DFT results

Formula	Symmetry	System	Functional	Remark	Result	expt.
MnIrSi$_2$	C2/m, No. 12	-	LDA	-	density of states within about 0.4 eV of the Fermi level 0.323 states/eV per atom	-
(110)-oriented MgW$_4$Ir$_5$ surface	P4/mmm, No. 123	3.9 Å thick	r²SCAN	-	density of states within about 0.2 eV of the Fermi level 0.855 states/eV per atom	-
GaAl$_5$	P$\bar{6}$m2, No. 187	-	HSE06	-	density of states within about 0.4 eV of the Fermi level 0.331 states/eV per atom	-
InAlNSb	P3m1, No. 156	-	PBEsol	-	lowest optical phonon at the zone centre (negative if imaginary) 60.54 cm⁻¹	-
delafossite ScCuO$_2$	R$\bar{3}$m, No. 166	substitutional Pb impurity at the Sc site, 1 out of 13	HLE17	-	net spin moment of the cell 0.955 μB; largest spin moment on one atom 0.178 μB	-
(100)-oriented Ga$_5$P$_2$As$_2$Sb surface	C2, No. 5	17.9 Å thick	HSE06	-	ionization potential 5.1 eV	-
(10$\bar{1}$0)-oriented Ba$_2$MgF$_6$ surface	P$\bar{3}$m1, No. 164	19.9 Å thick	HSE12+SOC	-	electron affinity 0.5 eV	-
Y6Pb3GeSi4	P1	-	PBEsol	-	computed band gap 0.0 eV	-
VCo$_2$Pt	R$\bar{3}$m, No. 166	-	PBEsol	doubtful	density of states within about 0.4 eV of the Fermi level 0.767 states/eV per atom; spin polarisation near the Fermi level -25.92 %; largest spin moment on one atom 0.753 μB	-
Sr$_5$V$_4$O$_{15}$	P$\bar{3}$m1, No. 164	-	HSE06	doubtful: two programs disagree under PBEsol	energy of formation -2.8 eV per atom	-
MgCdSTe	I2$_1$2$_1$2$_1$, No. 24	neutral interstitial O atom, 32-atom supercell	r²SCAN	-	largest shift of a host atom 0.670 Å	-
YScRhPt	P4mm, No. 99	neutral Sc-on-Y antisite, 32-atom supercell	r²SCAN	-	density of states within about 0.4 eV of the Fermi level 0.527 states/eV per atom	-
(100)-oriented orthorhombic EuF$_3$ surface	-	9.9 Å thick	r²SCAN	-	largest spin moment on one atom 5.970 μB	-
(110)-oriented Ta$_4$Nb$_5$Rh surface	P4/mmm, No. 123	9.2 Å thick	r2SCAN+rVV10	doubtful: it includes the strain energy of another functional's geometry	surface energy 2.7 J/m²	-
W$_2$MoS$_6$	Cm, No. 8	isolated sheet, layer count 2	r2SCAN+D3(BJ)	doubtful	electron affinity 4.2 eV	-
(11$\bar{2}$0)-oriented MgCd$_4$S$_2$Te$_3$ surface	R3m, No. 160	4.4 Å thick	r²SCAN	-	ionization potential 6.0 eV	-
Cd4ZnSe5	R3m	-	PBEsol	without LO-TO splitting	top optical phonon 221 cm⁻¹	-
ZrNbRuC	P-6m2	Ta substituting for Nb, 1 in 8	PET-OMAD-S (machine-learned potential)	-	substitution energy -0.2 eV	-
Y$_6$Al$_2$O	Fm$\bar{3}$m, No. 225	-	r²SCAN	-	energy of formation -0.9 eV per atom	-
Ta$_4$MoSSe$_9$	R3m, No. 160	neutral S-on-Se antisite (site 1 of 9), 45-atom supercell	rVV10	-	density of states within about 0.4 eV of the Fermi level 0.571 states/eV per atom	-
(001)-oriented Sr$_2$CuP$_2$O$_8$ surface	C2/m, No. 12	18.8 Å thick	PBEsol	not the ground state	net moment 0.1 μB per atom	-
InGa$_4$AlSb$_6$	P2, No. 3	neutral vacant Ga site (site 1 of 2), 24-atom simulation cell, with respect to the elemental phases	PBEsol	doubtful: the k-mesh, or the interpolation on it, may be too coarse	defect formation energy 1.8 eV	-
Ba$_2$CuGeSi$_2$	Fmmm, No. 69	-	LDA	-	density of states within about 0.4 eV of the Fermi level 0.391 states/eV per atom	-
K$_2$MgCoH$_6$	P$\bar{3}$m1, No. 164	-	PET-OMat-S (machine-learned potential)	-	shear modulus (Hill average) 14.44 GPa; Young's modulus (Hill average) 34.34 GPa; elastic constant C11 30.11 GPa; elastic constant C12 6.07 GPa; elastic constant C13 1.44 GPa; elastic constant C33 109.9 GPa	-
(110)-oriented cubic BaF$_2$ surface	-	8.7 Å thick	HSE06	-	computed band gap 7.3 eV	bulk BaF2 (cubic fluorite, Fm-3m): band gap 11.0 eV
NaCrF$_6$	Fm$\bar{3}$m, No. 225	-	SevenNet-l3i5 (machine-learned potential)	-	shear modulus (Hill average) 5.75 GPa; Young's modulus (Hill average) 15.80 GPa; elastic constant C11 46.19 GPa; elastic constant C12 8.07 GPa; elastic constant C44 1.79 GPa; Poisson's ratio (Hill average) 0.373	-
chalcopyrite AgAlSe$_2$	-	substitutional Ru impurity at the Ag site, 1 out of 10	HSE06	-	computed widest gap near the Fermi level 1.558 eV; computed gap between filled and empty levels 1.558 eV; net spin moment of the cell 3 μB; largest spin moment on one atom 2.284 μB	undoped AgAlSe2 (chalcopyrite, I-42d): band gap 2.55 eV
FePdNi2N	P4/mmm	Mn substituting for Fe, 1 in 6	PBEsol	-	substitution energy -0.3 eV	-
Ti$_2$CoZn	P4/mmm, No. 123	substitutional Au impurity at the Zn site, 1 out of 8	PBEsol	doubtful: the cells may be in different spin or electronic states, so their differences needn't come from the stated change	substitution energy -0.2 eV	-
IrCu$_6$	P$\bar{1}$, No. 2	-	vdW-DF	-	density of states within about 0.4 eV of the Fermi level 0.486 states/eV per atom	-
(001)-oriented NbMo$_2$ surface	I4/mmm, No. 139	4.8 Å thick	r2SCAN+SOC	-	surface energy 3.8 J/m²	-
(101)-oriented CaY$_4$Pt$_5$ surface	P4/mmm, No. 123	6.8 Å thick	r²SCAN	-	density of states within about 0.2 eV of the Fermi level 0.495 states/eV per atom	-